Calculated properties

N on O's site in amorphous In-Ga oxide (In:Ga = 1:5), at an O site originally bonded to Ga at 1.89 Å, Ga at 1.93 Å, Ga at 2.06 Å, Ga at 2.28 Å, Fermi level at the conduction band minimum, against ½N2 and ½O2
functional: HSE06
remark: a learned potential made the glass; not checked against measurements, and a related check on crystals missed; one site in one model
ΔE_f (charge -1): 3.66 eV

Rh(cod)Cp adsorbed on Rh(111) precovered with 1.3 (Cp) per nm², 1.57 nm² cell, cod: 1,5-cyclooctadiene
functional: optB88-vdW//rev-vdW-DF2
remark: the same calculation in rev-vdW-DF2 missed its lab check on clean surfaces
formation energy (against Rh(cod)Cp(g)): -1.21 eV
adsorption energy relative to that on the clean surface (positive = destabilized): 0.30 eV